crystal; symmetry; system; theory; density of states within about 0.2 eV of the Fermi energy [states/eV per atom]
Co4HfZrSi4; C2/m; (010) surface, 5.5 Å film; GGA-PBEsol; 1.007